First-principles data

[PBEsol on HSE06 geometries] GaN, Irᵢ, charge 0, spin 1/2, about Cs symmetry, nucleus: Ga with 4 N at 1.91 to 1.96 Å, 4.28 Å from the atom with the most spin (remark: the isotropic part lacks core polarization): isotropic hyperfine parameter a(⁶⁹Ga) = -8.33 MHz, axial hyperfine coupling constant b of ⁶⁹Ga (with A∥ = a + 2b) = -0.45 MHz